1. Cu-doped ZnTe (F-43m, 5.6×10²⁰ cm⁻³, 3.12% of Zn sites substituted), without spin-orbit coupling, r2SCAN+rVV10 cell size and shape kept as before doping, periodically spaced neutral dopants: TASK on r2SCAN geometries (remark: the same calculation in HSE06 missed its lab check; the mass is rough, as the band is strongly mixed) hole Drude effective mass 0.585 m₀, ħω_p 1.14 eV
2. 1.4×10²¹ cm⁻³ Be-doped InAlP2 (P-4m2 host, In-site dopant fraction 12.5%), long-range-ordered alloy, regularly spaced neutral dopants, constrained to the pristine r2SCAN cell, no SO coupling: TASK on r2SCAN geometries (remark: the same calculation in HSE06 missed its lab check) hole Drude effective mass 0.672 m₀, ħω_p 1.67 eV
3. heavily cadmium-doped AlP (F-43m, 1.5×10²¹ dopant atoms/cm³ on 6.25% of the aluminum sites), neutral dopants on a regular lattice, r2SCAN cell of the dopant-free crystal, SOC off: HSE06 on r2SCAN geometries (remark: this method missed its lab check; the mass is rough, as the band is strongly mixed) hole Drude effective mass 0.667 m₀, ħω_p 1.77 eV